DFT results

MgPt₂Sc₂ (space group No. 71) by AM05 -> heat of formation -0.93 eV/atom
Cl₃GeNa (space group No. 161) by PBEsol -> heat of formation -1.25 eV/atom
CN₃NbTi₃ (space group No. 99) by vdW-DF2 -> heat of formation -1.34 eV/atom
Ba2MgAu (space group P4/mmm) by HSE06 -> heat of formation -0.35 eV/atom
GeTi₂ (space group No. 129) by r2SCAN+SOC -> heat of formation -0.65 eV/atom
Ta₄W (space group No. 166) by RPA@r2SCAN -> heat of formation -0.03 eV/atom
Al₂Au₃Zn (space group No. 123) by MACE-MPA-0 (machine-learned potential) -> heat of formation -0.26 eV/atom
AuCuHfNi (space group No. 47) by LDA -> heat of formation -0.20 eV/atom